First-principles data

r2SCAN+rVV10 run on As4S4 [C2/c, monoclinic] finished: effective mass of holes in a direction inclined at 15° to [101] = 0.71 m_e, hole effective mass along the b axis = 1.0 m_e, effective mass of holes in a direction inclined at 8° to [10−1] = 2.5 m_e